Simulation summary

m-ZrO₂, palladium substituting for zirconium, M_tot = 1 μ_B at q = -1, M_tot = 0 μ_B at q = -2, metastable state at q = -1 by HSE (remark: such energies were too low in their lab check) -> vertical luminescence energy for conduction-band electron capture, initial defect charge -1 2.02 eV, vertical optical transition energy for electron ionization at q = -2 4.37 eV
reaction Ir(C2H4)2(acac)* → Ir(CH3C(O)CC(CH3)O)(C2H4)2* + H* on Ir(211) precovered with 4.4 Al per nm², 1.82 nm² cell, acac: acetylacetonate by rev-vdW-DF2 (remark: this method missed its lab check on clean surfaces' barriers; the barrier may be far too high, as the path may not begin at the reactant's lowest pose; the clean surface's value is doubtful) -> change in apparent activation energy relative to the clean surface, both measured from the gas phase -0.67 eV
single Ti atom adsorbed on clean NiAl(110) by RPBE (remark: the same calculation in r2SCAN+rVV10 missed its lab check on metal adatoms) -> E_ads (vs. isolated atom, negative = bound) -3.590 eV
hydroxylated α-cristobalite SiO₂(101) (single silanols, 4.9 OH/nm²), reaction O-H* + BCl3 + MeNH2 → O-BCl2* + MeNH2·HCl (first ligand exchange), computational cell spanning 1.63 nm^2 by rev-vdW-DF2//r²SCAN+rVV10 (remark: not checked against measurements) -> ΔE_coads, both molecules before reaction, negative if bound -2.15 eV, ΔE_rxn (separated reactants → separated products) -1.14 eV, reaction energy from isolated reactants to adsorbed products (before desorption) -2.45 eV, energy cost of releasing the product molecule from the surface into the gas phase 1.31 eV